Computed values

Task: estimate the r2SCAN+rVV10 result for the reaction Si-O-H* + ZrCl4 → Si-O-ZrCl3* + HCl (next cycle's ligand exchange; following O-H* + SiCl4 → O-SiCl3* + HCl and then O-SiCl3* + H2O → O-SiCl2(OH)* + HCl and then O-SiCl2(OH)* + H2O → O-SiCl(OH)2* + HCl and then O-SiCl(OH)2* + H2O → O-Si(OH)3* + HCl; the grafted Si is bonded to one O of the surface) on OH-terminated α-cristobalite SiO$_2$(101) with 4.9 OH nm⁻² as single silanols (A$_{cell}$ = 1.63 nm²) (remark: not checked against measurements).
Answer: binding energy of the reactant to the surface (negative if bound) -1.46 eV, reaction energy with reactants and products at infinite separation -0.55 eV, reaction energy ΔE from non-interacting reactants to adsorbed products, desorption not included -0.92 eV and energy change on desorption of the product molecule (adsorbed → gas) 0.37 eV

Task: estimate the rev-vdW-DF2//r2SCAN+rVV10 result for the reaction AlMe2Cl → AlMeCl* + Me* (dissociative adsorption) on clean Si(100) p(2×2) with buckled dimers (A$_{cell}$ = 1.18 nm²) (remark: not checked against measurements).
Answer: binding energy of the reactant to the surface (negative if bound) -1.85 eV, reaction energy ΔE$_r$ with respect to the isolated reactants -2.36 eV and reaction energy referenced to the separated reactants, for the most favorable site found -2.64 eV

Q: What does rev-vdW-DF2//r2SCAN+rVV10 give for the reaction Ga(CH3)3(g) + H* → Ga(CH3)2* + CH4(g) (exchange with a surface group; the two bonds swap partners) at a surface Ge atom on hydrogen-terminated Ge(111) surface (in-plane supercell area 1.25 nm²) (remark: not checked against measurements)?
A: The E$_{ads}$ of the unreacted molecule (negative = bound) is -0.38 eV, the energy of the separated products relative to the separated reactants is -1.13 eV, the product-complex energy relative to the separated reactants (products adsorbed, not yet desorbed) is -1.25 eV and the energy needed to release the adsorbed product into the gas phase is 0.12 eV.